{"formula": "BrCdCl₃Na₂", "sg": "Amm2", "xc": "LDA", "ΔE_mix vs. Cmmm Na₂CdBr₄ and Cmmm Na₂CdCl₄ [meV/atom]": -5.665}